DFT results

Within HSE06, Li2HPS4 [P1] (-2% uniaxial strain along [100]) (remark: doubtful: two programs disagree under PBEsol) is found to have a length of lattice vector a of 5.278 Å, a cell parameter along the b axis of 5.520 Å, a minimum first-shell coordination distance d<sub>min</sub> of H of 1.349 Å and a maximum first-shell H–neighbour separation r<sub>max</sub> of 1.349 Å.
GaB3N3As [P3m1] was studied in r2SCAN, where its calculated bandgap equals 0.00 eV.
Ti2RuRhCo2Al2 [P-4m2] was studied in PBEsol+DMFT, where its largest long-lived d-shell local moment in the paramagnetic state equals 0.311 μB, its largest instantaneous d-shell magnetic moment equals 1.549 μB and its quasiparticle mass enhancement factor m*/m<sub>b</sub> equals 1.431.
O<sub>8</sub>RuSb<sub>2</sub>Ti [Amm2] (same cell size and shape as TiRuBi<sub>2</sub>O<sub>8</sub>) was studied in PBEsol, where its N(E) within ~0.4 eV of E<sub>F</sub> equals 0.394 states/eV per atom.
Within PBEsol, Pb5Mg2Se2Te5 [R3m] (+1.5% biaxial strain in the (0001) plane, other dimensions held) is found to have a strain energy E<sub>s</sub> of 4.308 meV/atom and a mean biaxial stress (tension positive) of 1.519 GPa.
Within r2SCAN, LiAg2Cl3 [Cmmm] is found to have a strong-absorption onset (α = 10 μm⁻¹) of 4.001 eV, a reflectance at 589 nm of 12.14 %, a refractive index at 589 nm of 2.070, a 589 nm extinction coefficient of 0.000, a refractive index at 193 nm of 1.901 and a 193 nm extinction coefficient of 0.666.
Co2PdFe4 [I4mm] was studied in PBEsol+DMFT, where its largest long-lived d-shell local moment in the paramagnetic state equals 2.497 μB and its largest instantaneous d-shell magnetic moment equals 2.744 μB.
Within r2SCAN, AgAu<sub>2</sub>InSn<sub>2</sub> [P-4m2] is found to have an enthalpy of formation of -0.13 eV per atom.